Calculated properties

We ran DFT (PBEsol) on LiC (Fm-3m) and found that its mean density of states in a window of roughly ±0.2 eV centred on EF is 0.556 states/eV per atom, its average Fermi velocity is 5.564 10⁵ m/s and its ΔE relative to Immm is 1948 meV/atom.
When MnFeAuAl (F-43m) is calculated with SCAN (remark: doubtful), the mean density of states in a window of roughly ±0.2 eV centred on EF is 0.350 states/eV per atom and the spin polarisation near the Fermi level is 80.03 %.
We ran DFT (PBEsol) on Co2Ni (Cm) (+1% uniaxial strain along [001]) and found that its mean density of states in a window of roughly ±0.2 eV centred on EF is 0.944 states/eV per atom, its spin polarisation near the Fermi level is -68.45 %, its largest single-site spin moment (m_max) is 1.626 Bohr magnetons, its E_strain is 0.824 meV/atom and its uniaxial stress (tension positive) is 2.699 GPa.
When GaAlNSb (P3m1) is calculated with vdW-DF, the mean density of states in a window of roughly ±0.2 eV centred on EF is 0.241 states/eV per atom.
When Pd2NiPtGe4 (Pm) is calculated with DFT-LDA, the mean density of states in a window of roughly ±0.2 eV centred on EF is 0.310 states/eV per atom.
When Nb5Se4 (I4/m) is calculated with DFT (PBEsol), the mean density of states in a window of roughly ±0.2 eV centred on EF is 0.541 states/eV per atom.
We ran WC on Hg2Zn2Sb2BrCl (P3m1) and found that its mean density of states in a window of roughly ±0.2 eV centred on EF is 0.188 states/eV per atom.
When FeB3N4 (P-6m2) (at 1 GPa) is calculated with PBE+D3(BJ), the mean density of states in a window of roughly ±0.2 eV centred on EF is 0.167 states/eV per atom.
We ran DFT-LDA on NiAgCo2 (P4/mmm) and found that its mean density of states in a window of roughly ±0.2 eV centred on EF is 1.533 states/eV per atom, its spin polarisation near the Fermi level is -80.06 % and its largest single-site spin moment (m_max) is 1.732 Bohr magnetons.
We ran TPSS on Ti2TaW3 (P3m1) (+0.8% biaxial strain in the (0001) plane) and found that its mean density of states in a window of roughly ±0.2 eV centred on EF is 1.074 states/eV per atom.
We ran rev-vdW-DF2 on AuYO2 (P4mm) (on the lattice of AuInO2) and found that its mean density of states in a window of roughly ±0.2 eV centred on EF is 0.408 states/eV per atom and its average Fermi velocity is 2.249 10⁵ m/s.
We ran DFT (PBE) on Nb3Sn (Pm-3n) (on the lattice of Nb3Ge) and found that its mean density of states in a window of roughly ±0.2 eV centred on EF is 1.334 states/eV per atom.
When WSb (P63/mmc) (on the lattice of CrSb) is calculated with RPBE, the mean density of states in a window of roughly ±0.2 eV centred on EF is 1.085 states/eV per atom.
We ran DFT (PBE) on Ti2MoCu3 (P3m1) (at 15 GPa) and found that its mean density of states in a window of roughly ±0.2 eV centred on EF is 0.916 states/eV per atom.
We ran DFT (PBE) on PbHgTe2 (R-3m) and found that its mean density of states in a window of roughly ±0.2 eV centred on EF is 0.356 states/eV per atom and its average Fermi velocity is 6.146 10⁵ m/s.
When VWC2 (P-6m2) is calculated with DFT (PBE), the mean density of states in a window of roughly ±0.2 eV centred on EF is 0.526 states/eV per atom, the average Fermi velocity is 4.602 10⁵ m/s, the Drude ħω_p (rms average over x, y and z) is 5.479 eV, the basal-plane Drude plasma energy ħω_p is 4.204 eV, the Drude plasma energy ħω_p along the c axis is 7.397 eV and the bulk resistivity × MFP, directional mean is 8.492 10⁻¹⁶ Ω m².